When C at the Si position (CSi) in β-Si$_3$N$_4$ (charge -1, spin 1/2, about C1 symmetry, nucleus: Si with 4 N at 1.73 to 1.75 Å, 2.71 Å from the atom with the most spin) is calculated with HSE06 (remark: this charge is never the stable one; the isotropic part lacks core polarization), the isotropic hyperfine interaction with the ²⁹Si nucleus is -23.5 MHz and the anisotropic ²⁹Si hyperfine constant b (A∥ = a + 2b) is -2.35 MHz.

When a vacancy of Ge in zinc-blende SiGe [F-43m] (an ordered alloy, charge -1, spin 1/2, about Cs symmetry, nucleus: Si with 3 Ge at 2.42 to 2.47 Å, 3.33 Å from the atom with the most spin) is calculated with r²SCAN on HSE06 geometries (remark: a lower, rearranged state exists; the state is in doubt; the ground state is unsure; the isotropic part lacks core polarization), the isotropic hyperfine interaction with the ²⁹Si nucleus is -363 MHz and the anisotropic ²⁹Si hyperfine constant b (A∥ = a + 2b) is -17.9 MHz.

When the B-Cr pair (B$_{Si}$–Cr$_{i}$) in Si (charge 0, spin 5/2, about C3v symmetry, nucleus: Si with 4 Si at 2.36 to 2.41 Å and 1 Cr at 2.79 Å, 2.79 Å from the atom with the most spin, mean of 3 alike) is calculated with HSE06 (remark: the isotropic part lacks core polarization), the isotropic hyperfine interaction with the ²⁹Si nucleus is -0.56 MHz and the anisotropic ²⁹Si hyperfine constant b (A∥ = a + 2b) is -1.31 MHz.

We ran r²SCAN on HSE06 geometries on Mn at the Si position (MnSi) in 4H-SiC (4H polytype, charge -1, spin 2, on the quasi-cubic site of Si, about Cs symmetry, nucleus: Si with 4 C at 1.85 to 1.90 Å, 3.12 Å from the atom with the most spin, mean of 2 alike) (remark: the isotropic part lacks core polarization) and found that its isotropic hyperfine interaction with the ²⁹Si nucleus is -10.2 MHz and its anisotropic ²⁹Si hyperfine constant b (A∥ = a + 2b) is -0.68 MHz.

When the As-N pair (AsSi–NO) in low quartz (SiO$_2$) (charge +1, spin 1/2, about C1 symmetry, nucleus: Si with 3 O at 1.59 to 1.60 Å and 1 N at 1.76 Å, 1.76 Å from the atom with the most spin) is calculated with HSE06 (remark: the isotropic part lacks core polarization), the isotropic hyperfine interaction with the ²⁹Si nucleus is 31.3 MHz and the anisotropic ²⁹Si hyperfine constant b (A∥ = a + 2b) is -0.27 MHz.

When the Al-vacancy pair (AlSi–VN) in Si$_2$N$_2$O [Cmc2$_1$, no. 36] (charge -1, spin 1/2, about C1 symmetry, nucleus: Si with 1 O at 1.65 Å and 2 N at 1.74 to 1.77 Å, 2.99 Å from the atom with the most spin) is calculated with HSE06 (remark: the isotropic part lacks core polarization), the isotropic hyperfine interaction with the ²⁹Si nucleus is -637 MHz and the anisotropic ²⁹Si hyperfine constant b (A∥ = a + 2b) is -32.2 MHz.